r²SCAN+rVV10 run on α-tin telluride finished: lowest ω_opt(Γ) (< 0 if imaginary) = 45.22 cm^-1
GFN1-xTB (tight binding) run on Mo₄SSe₇ [P3m1], biaxially strained by -1.5% in the (0001) plane, cell otherwise fixed (remark: doubtful: it relaxed to a cell whose proportions differ from the given one's by over 8%) finished: calculated bandgap = 0.7 eV